Computed values

compound & symmetry & case & theory & remark & result \\
\hline
amorphous GaZnO_x (Ga/Zn = 5/1) & - & Ga atom (neighbours O at 1.82, 1.83, 1.86 and 1.89 Å; nearest metal Ga at 2.90 Å; 4.24 Å from the defect) at an O vacancy with one H 2.5 Å away (charge 0; as H on metal; the missing O was bonded to 2 Ga and 1 Zn; the metals nearest to the vacant site are Ga at 1.7 Å, Ga at 1.8 Å, Zn at 2.4 Å, Ga at 2.9 Å and Ga at 3.1 Å) & LAK on r²SCAN geometries & not checked against measurements; a learned potential made the glass; the isotropic part lacks core polarization; this form is never the stable one in HSE06 & ⁶⁹Ga isotropic hyperfine coupling constant 20.8 MHz; principal hyperfine parameter A$_{ii}$(⁶⁹Ga), smallest by absolute value 18.7 MHz; intermediate-magnitude principal value of the ⁶⁹Ga hyperfine tensor 19.2 MHz; largest-magnitude principal value of the ⁶⁹Ga hyperfine tensor 24.5 MHz \\
ordered AlSb$_{0.125}$As$_{0.875}$ & F$\bar{4}$3m, #216 & Cl at the Sb position, atomically ordered alloy & r²SCAN & - & nearest-neighbour Cl–Al distance, charge state +1 2.52 Å; Cl off-site displacement, q = +1 0.20 Å; nearest-neighbour Cl–Al distance, charge state 0 2.52 Å; Cl off-site displacement, q = 0 0.24 Å \\
bilayer of GaSe-type GaInTe2 (Te-Ga-In-Te from the bottom) on GaSe-type GaInTe2 (Te-In-Ga-Te from the bottom) sliding from AbbA BccB to AbbA CaaC stacking & - & bottom-up stacking notation, uppercase anions & r²SCAN+rVV10 & not checked against measurements & line energy of a shear domain wall in the Frenkel-Kontorova model 0.691 eV/nm; Frenkel-Kontorova tensile soliton energy 1.134 eV/nm; tensile soliton width (Frenkel-Kontorova model) 6.07 nm \\
V-substituted 4H-SiC (P63mc, 6.25% of Si atoms replaced, dopant density 3.0×10²¹ cm⁻³) & - & periodic array of neutral dopants, site beside 4 C (quasi-cubic), at the undoped r2SCAN lattice, no spin-orbit coupling & LAK on r²SCAN geometries & not checked against measurements & mean position of the second-lowest majority-spin-channel V-d state in the conduction band with respect to the valence-band top 4.99 eV; lower band edge of the next-to-lowest majority-spin V d level inside the conduction band, above E$_{V}$ 4.19 eV; upper edge of the second-lowest majority-spin vanadium d level in the conduction band above the valence-band maximum 5.77 eV; filling of the second-lowest majority-spin V d level in the conduction band 0.0 %; V character of the second-lowest majority-spin V d resonance in the conduction band 31 % \\
a-InGaZnO (In:Ga:Zn = 1:4:1) & - & H atom (neighbours In at 1.83 Å (which has 5 O), Ga at 1.84 Å (4 O); nearest O at 2.32 and 2.53 Å) at an O vacancy holding two H (charge 0; as two H on metals; the missing O was bonded to 1 In, 1 Ga and 2 Zn; nearest metals Zn at 1.9 Å, Zn at 2.0 Å, In at 2.2 Å, Ga at 2.3 Å and Ga at 3.6 Å) & LAK on r²SCAN geometries & such values missed their lab check, which had only other elements; a learned potential made the glass; includes a lasting rearrangement of the glass & ²H quadrupole coupling constant C_Q 0.070 MHz; EFG tensor asymmetry 0.09 \\
a shorted capacitor of polar (Pca21) ZrO2 (111) between Ru(0001) electrodes & - & 6 cation planes thick, hcp Ru strained to fit the film, abrupt single-domain model, polarization counted from cubic fluorite, with 1/2 H added for each outermost cation at its top interface, at the bottom electrode & RPBE on r²SCAN+rVV10 geometries & the same calculation in r2SCAN+rVV10 missed its lab check; includes any change in the interface's bonding & ferroelectric modulation of the electron barrier height (polarisation away from minus towards the electrode) -0.21 eV \\
gaseous SF4Br & - & name: bromotetrafluorosulfur & PBE0-D3(BJ)//ωB97X-D3(BJ) & not checked against measurements; a species has a lower, rearranged form; the neutral has a lower form; this method's vertical and adiabatic electronic energies are in an impossible order, so at least one is poor & adiabatic electron affinity (AEA) 4.69 eV \\
m-HfO$_{2}$ & - & defect pair of Ta at the Hf position and S at the O position, charge 0, spin 1/2, on the O site with 3 Hf at a mean 2.08 Å, about C1 symmetry, nucleus: S with 1 Ta at 2.32 Å, 2 Hf at 2.38 to 2.53 Å and 1 O at 2.66 Å, part of the defect, 2.32 Å from the atom with the most spin & DD-PBE0 on HSE06 geometries & the isotropic part lacks core polarization & A$_{iso}$(³³S) -7.52 MHz; ³³S axial hyperfine coupling constant b (where A∥ = a + 2b) 1.25 MHz \\
amorphous InZnO_x (In/Zn = 1/1) & - & O atom (bonded to 2 In and 2 Zn; 3.60 Å from the defect) at an O vacancy (charge 0; the missing O was bonded to 1 In and 2 Zn; nearest metals Zn at 1.7 Å, In at 1.8 Å, Zn at 2.3 Å, Zn at 3.4 Å and Zn at 3.5 Å) & r²SCAN & not checked against measurements; a learned potential made the glass; the structure isn't a minimum in HSE06; with the core hole its sign may differ & O 1s binding energy shift without final-state effects, relative to the O average in the defect-free film 0.60 eV; initial-state ΔBE(O 1s) vs. the same atom without the defect 0.20 eV \\
baddeleyite (ZrO$_{2}$) & - & defect pair of Ti at the Zr position and Hf at the Zr position, charge -1, spin 1/2, about C1 symmetry, nucleus: Hf with 7 O at 2.07 to 2.26 Å, part of the defect, 3.43 Å from the atom with the most spin & HSE06 & - & spin density integrated over the atom's Voronoi cell 0.000 electrons \\
[AsO$_{3}$(C$_{2}$H$_{3}$O$_{2}$)]²⁻(aq) & - & tetrahedral, singlet, ligand bound by 1 carboxyl O; ligand, in any protonation state: acetate & B3LYP-D4/C-PCM with no outer waters & - & max. harmonic vib. freq. 3173 1/cm \\
aqueous [Cu(C$_{3}$H$_{4}$N$_{2}$)$_{3}$]⁺ ion & - & trigonal planar, singlet, ligand bound by 3 ring N, protonated at ring N ×3; ligand, in any protonation state: imidazole & ωB97M-V/SMD//B3LYP-D4 with 12 explicit outer waters & - & total IAO charge of the explicit outer hydration shell 0.14 e \\
gaseous MoCp(allyl) & - & name: (allyl)(cyclopentadienyl)molybdenum & G0W0@ωB97X-D3(BJ)//ωB97X-D3(BJ) & not checked against measurements; a ground state's spin is unsure & binding energy of occupied level 1 counted down from the HOMO, degenerate levels counted once 6.5 eV; binding energy of occupied level 2 counted down from the HOMO, degenerate levels counted once 7.2 eV; binding energy of occupied level 3 counted down from the HOMO, degenerate levels counted once 7.4 eV; binding energy of occupied level 4 counted down from the HOMO, degenerate levels counted once 8.2 eV; binding energy of occupied level 5 counted down from the HOMO, degenerate levels counted once 8.6 eV; binding energy of occupied level 6 counted down from the HOMO, degenerate levels counted once 9.4 eV \\
an extra Co atom in amorphous MgAl2O4 & - & charge 0, mean over cells' lowest sites & DD-PBE0 on r²SCAN geometries & not checked against measurements; a learned potential made the glass & solution energy relative to a free Co atom -0.30 eV \\
Al$_{3}$Ni$_{2}$ & P$\bar{3}$m1, #164 & Ga at the Ni position, chemical potentials bounded by the elemental phases or spontaneous vacancy formation, competing compounds not considered & r²SCAN & not checked against measurements & dissolution energy of Ga from bulk Ga (Ni-rich) 1.52 eV; dissolution energy of Ga from bulk Ga (Al-rich) -0.07 eV \\
a-InGaZnO$_{4}$ at a low density of 5.24 g/cm³ & - & Ga atom (with a share of the trapped electrons; neighbours O at 1.85, 1.93 and 1.98 Å; nearest metal Ga at 2.55 Å; 1.46 Å from the defect) at an O vacancy (charge 0; the missing O was bonded to 2 Ga and 1 Zn; nearest metals Ga at 1.3 Å, Ga at 1.5 Å, Zn at 3.1 Å, Ga at 3.9 Å and In at 3.9 Å) & HSE06 ΔSCF on r²SCAN geometries & not checked against measurements; a learned potential made the glass & XPS chemical shift ΔE$_{b}$ of the Ga 2p level relative to its mean in the defect-free film -0.56 eV \\
amorphous InZnO_x (In/Zn = 2/1) & - & O atom (bonded to 4 In; to 3 In without the defect; 3.56 Å from the defect) at interstitial H (charge +1; as a hydroxyl; nearest metals In at 2.6 Å, In at 2.7 Å, In at 2.8 Å, In at 2.9 Å and In at 3.0 Å) & LAK on r²SCAN geometries & such values missed their lab check; a learned potential made the glass & C_Q (e²qQ/h) of ¹⁷O 3.16 MHz \\
CH$_{3}$O* + SiI* formation from SiIOCH$_{3}$* on the (210) plane of HfSi with a terminating Si layer (unit cell edges b < c < a) & - & - & r²SCAN+rVV10//rev-vdW-DF2 & not checked against measurements & reaction energy E$_{rxn}$, non-interacting separate adsorbates 0.12 eV \\
the aqueous oxidation of the Si-Ge bond of SiH2(OH)-GeH3 (a cluster model of SiGe) by H2SO5 & - & 3 further explicit waters, etchant at 1 mol/L, its parts already together, multistep oxidation & r²SCAN-D4/SMD//B3LYP-D4 & this method missed its lab check; the change with temperature is unreliable; a lower path may exist; ωB97M-V's barriers for Ge and SiGe are far above those from measured etch rates & log₁₀(k$_{TST}$/s⁻¹) per bond (80 °C, [preassociated etchant] = 1 M) 2.5; log₁₀(k$_{TST}$/s⁻¹) per bond (130 °C, [preassociated etchant] = 1 M) 3.0 \\
a-GeO$_{2}$ & - & reaction Ge-O + CH3OH → Ge-OCH3 + H-O of one molecule with one Ge-O bond, at a typical Ge–O–Ge linkage of 126°, breaking bond 1.74 Å, target Ge bonded to 4 O, leaving O to 2 Ge & PBE0-D3(BJ) on r²SCAN+rVV10 geometries & barely checked against measurements; a learned potential made the glass; other bonds change too; probably about 0.2 eV too low, to judge by coupled cluster on molecules; the highest of 2 saddles; includes the molecule's move from another atom, where it may react more easily & barrier to reaction from the molecule's energetically most favourable state beside the bond 1.49 eV \\
GaN & - & defect pair of Mg at the Ga position and Fe at the Ga position, most stable configuration of each charge state & HSE06 & not checked against measurements & CTL (0/-1) referenced to the valence band edge, cell volume changed hydrostatically by -1.5% 0.613 eV; CTL (0/-1) referenced to the valence band edge, cell volume changed hydrostatically by +1.5% 0.569 eV; (0/-1) charge transition level above the VBM at -2% biaxial strain in the (001) plane 0.582 eV; (0/-1) charge transition level above the VBM at +2% biaxial strain in the (001) plane 0.528 eV; thermodynamic transition level (0/-1) relative to the valence band maximum, uniaxial stress along [100] giving -1% strain, energetically preferred orientation 0.556 eV; thermodynamic transition level (0/-1) relative to the valence band maximum, uniaxial stress along [100] giving +1% strain, energetically preferred orientation 0.578 eV \\
regular Si-O bonding site near the all-amorphous interface of Al$_{2}$O$_{3}$ on SiO$_{2}$ & - & 0.4 Å into the amorphous Al2O3 from interface 1, total charge 0, reaction: among the atoms of Si-O + a free H atom, a step that breaks Al-O, Al-O and Al-O and forms Al-O and O-H & r²SCAN & one path at one site in one model; a more direct path may be much lower; not checked against measurements & energy barrier from the initial state to the transition state 1.66 eV; E$_{TS}$ − E$_{FS}$ 0.44 eV \\
a-InGaZnO (In:Ga:Zn = 2:1:2) & - & In atom (neighbours O at 2.02, 2.13, 2.14, 2.16 and 2.42 Å; nearest metal Zn at 3.17 Å), defect-free, melt-quenched sample 7 & r²SCAN & not checked against measurements; a learned potential made the glass & In 1s binding energy shift without final-state effects, relative to the In average in the defect-free film 0.15 eV \\
gaseous Nb(SH)4 & - & name: tetrakis(sulfanyl)niobium & binary-encounter-Bethe (BEB) theory on G0W0 levels//ωB97X-D3(BJ) & not checked against measurements & total cross section for ionization by electron impact at 50 eV 22.3 Å²; total cross section for ionization by electron impact at 70 eV 22.5 Å²; total cross section for ionization by electron impact at 100 eV 21.0 Å²; total cross section for ionization by electron impact at 200 eV 15.7 Å²; total cross section for ionization by electron impact at 500 eV 8.82 Å²; total cross section for ionization by electron impact at 1000 eV 5.24 Å² \\